Calculated properties

| Crystal | Space group | System | Method | Formation energy [eV atom⁻¹] | measured |
|---|---|---|---|---|---|
| RhPd8As | C2/m | - | PBE | -0.12 | - |
| NaLu5C2O4 | C2/m, #12 | - | r2SCAN | -2.34 | - |
| ZnAl3SiN5 | P1, #1 | - | r2SCAN | -1.36 | - |
| Ca5La2C | P63/mmc, #194 | - | PBE | -0.03 | - |
| high-pressure clinoenstatite (magnesium metasilicate) | C2/c, #15 | - | HSE06 | -2.92 | MgSiO3 (enstatite, Pbca): formation enthalpy -1545.6 kJ/mol (298.15 K) |
| Zr3Ti2Cu3 | P63/mcm, #193 | - | r2SCAN | -0.10 | - |
| Mn5Ni2Zn2Ga | C2/m, #12 | - | r2SCAN | -0.20 | - |
| silver copper sulfide | P4/nmm, #129 | - | r2SCAN | -0.11 | - |
| potassium hexachloroniobate(V) | I-4, #82 | - | r2SCAN+rVV10 | -1.78 | - |
| Y3ScO6 | R-3, #148 | - | r2SCAN+U | -3.96 | - |
| ordered BeI1.5Br0.5 | C2, #5 | - | r2SCAN+rVV10 | -0.76 | - |
| Ba2Ga6Se11 | P1, #1 | - | r2SCAN+rVV10 | -1.09 | - |
| Sr4Ca2Cd3 | I4/mcm | - | r2SCAN | -0.23 | - |
| vanadium diiodide | Fd-3m, #227 | - | r2SCAN+rVV10 | -0.85 | VI2 (hexagonal, P-3m1): formation enthalpy -263.59 kJ/mol (298 K) |
| NaLi2VO4 | I-42m, #121 | - | r2SCAN | -2.48 | - |
| ScMnH4 | P4/mmm, #123 | spin polarisation off | r2SCAN | -0.25 | - |
| Al3B2P5O20 | C2 | - | r2SCAN | -2.69 | - |
| CaPtSiH | P4/nmm, #129 | - | r2SCAN | -0.77 | - |
| ZrReTe | P4/nmm | - | r2SCAN+rVV10 | -0.32 | - |
| CsBiS2 | P21/m, #11 | - | r2SCAN+rVV10 | -0.90 | - |
| beryllium fluoride | I-4, #82 | - | PBEsol | -3.22 | BeF2 (phase not stated): formation enthalpy -1027 kJ/mol, or -3.548 eV/atom (298 K) |
| NbReO6 | P1, #1 | - | r2SCAN+U | -2.29 | - |
| K2CdO2 | Pbcn | - | r2SCAN | -1.30 | - |
| SrCd2I6 | P-31m, #162 | - | r2SCAN+rVV10 | -1.07 | - |